| formula | space group | case | method | remark | work function [eV] |
|---|---|---|---|---|---|
| W3Mo3Al2(10-10) | R32, #155 | film thickness 6.0 Å | HISS | - | 4.41 |
| VTa2NbC4(11-20) | R3m, #160 | film thickness 4.6 Å | r²SCAN | - | 4.10 |
| Ta3Mo(100) | C2/m, #12 | film thickness 4.6 Å | N12 | - | 4.29 |
| Ti2In5 | - | (100) film, around 10 angstroms thick, outermost indium swapped out for zinc | HSE12s | doubtful | 3.77 |
| Co2NiAg(100) | I4/mmm, #139 | film thickness 3.6 Å | r²SCAN | - | 4.16 |
| Ni8P(101) | I4/mmm, #139 | film thickness 9.4 Å | PBEsol | - | 4.85 |
| YRh2B2C | I4/mmm | (100) surface, 3.7 Å film | r²SCAN | - | 4.13 |
| LaPt2Ge(100) | Pnma, #62 | film thickness 7.6 Å | HISS | - | 4.61 |
| HfTaSnSe6 | Cm, #8 | sheet, 1-layer | TM | doubtful | 5.24 |
| Nb4SiBi2 | - | (100) film, film thickness ~10 Å, plane indexed on the ordered lattice | PBEsol | - | 4.27 |
| TiTa5 | P21/m | (100) surface, 10.7 Å film | r2SCAN+D3(BJ) | - | 3.90 |
| Zr3RuRh2(10-10) | P-3m1, #164 | film thickness 11.9 Å | r2SCAN+rVV10+SOC | - | 3.78 |